Compound; Space group; Method; Remark; Formation energy from the elements [eV atom⁻¹]
RuMo3Si8; Cmmm; PET-OMat-S (machine-learned potential); -; -0.2
eta-Hf3N2; R-3m; DFT (PBEsol); doubtful: it includes the strain energy of another functional's geometry; -1.8
Ba2CuSe3; P-6; SevenNet-l3i5 (machine-learned potential); -; -1.1
Hf2ZrMoC4; C2/m; PET-OMat-S (machine-learned potential); -; -0.7
LaTiSO6; P312; DFT (PBEsol); doubtful: it includes the strain energy of another functional's geometry; -2.3
PbGeO2; Pnma; rev-vdW-DF2; -; -1.3
Li2Co3Ni3C2; P-4m2; RPBE; -; 0.0
TiSi4C5; R3m; PET-MAD-S 1.6+D3(BJ) (machine-learned potential); -; -0.3